Calculations on Pt$_2$Pd$_2$La$_3$Ge$_4$ (Immm) with r2SCAN meta-GGA yield a η$_Q$(Pd) of 0.09, a platinum electric field gradient (V$_{zz}$) of 35.2 ×10²¹ V/m² and a η$_Q$(Pt) of 0.46.

With r2SCAN meta-GGA, we obtain for Mg2RhIr5B2 (P4/mbm) a Néel temperature of 79 K, a magnetic transition temperature from mean-field theory (MFT) of 208 K and a Curie–Weiss θ of 186 K.